## cubic Co6BSn2 in Fm-3m, (1 1 1) slab, film 17.2 angstroms in thickness
r²SCAN+rVV10 results
computed energy gap: 0.00 eV

## tetragonal IrRh8 in I4/mmm, (0 0 1) slab, film 3.8 angstroms in thickness
r²SCAN results
work function: 5.25 eV

## BaV2F6 in P-31m, (11-20) surface, 11.0 Å film
GGA-PBEsol results
remark: not the ground state
ionisation energy: 2.85 eV

## triclinic Hg2Mo2O7 in P-1, Ag-on-Hg substitution (site 2 of 2), 1 out of 8
DD-r²SCANH results
computed HOMO-LUMO energy gap ΔE_HL: 1.575 eV
total magnetic moment per cell: 0.997 Bohr magnetons
maximum local spin moment: 0.288 Bohr magnetons

## monoclinic La3Ru2Sn7 in P2/m, As-on-Sn substitution (site 2 of 4), 1 out of 14
r²SCAN results
ΔE_sub: -0.47 eV

## orthorhombic CuSiO3 in Pmma, P-on-O substitution (2-fold site), 1 out of 18
PBEsol+DMFT results
remark: not the ground state
largest long-lived d-shell local moment in the paramagnetic state: 0.865 Bohr magnetons
largest unscreened (instantaneous) d-shell local moment: 0.971 Bohr magnetons

## tetragonal Ti2Bi in I4/mmm, (1 0 0) slab, film 10.2 angstroms in thickness
HSE results
remark: doubtful: it includes the strain energy of another functional's geometry
specific surface energy: 1.45 J/m²

## tetragonal MoRhPt in I4mm, (1 1 0) slab, film 3.9 angstroms in thickness
BEEF-vdW results
D(E) averaged from about 0.2 eV below to about 0.2 eV above E_F: 1.158 states/eV per atom

## monoclinic ScHf5C6 in C2/m, (0 1 0) slab, film 9.8 angstroms in thickness
HSE results
work function: 3.78 eV

## SiN in Pnnm
HSE results
onset energy of strong light absorption (abs. coeff. 10/μm): 4.333 eV
reflectance at 589 nm: 13.16 %
589 nm refractive index: 2.138
absorption index k at 589 nm: 0.000
193 nm refractive index: 1.866
absorption index k at 193 nm: 0.879
observed: SiN (phase not stated): refractive index = 2.2 (at 1550 nm, LPCVD film, nominal composition)

## L12 PdCu3 in Pm-3m, Sb-on-Pd substitution, 1 out of 8
HSE results
ΔE_sub: 0.37 eV

## monoclinic KNaTl2Br4 in P2/m
B3PW91 results
computed width of the largest electronic gap close to E_F: 4.271 eV
computed HOMO-LUMO energy gap ΔE_HL: 4.271 eV